VASP (PBE) predicts that Ge in Si(001) at −1% strain under Br at Δμ = −0.9 eV has a Δμ at which the surface clears of -0.919 eV, a distance from a phase boundary of 0.019 eV and a segregation energy E_seg of -0.454 eV.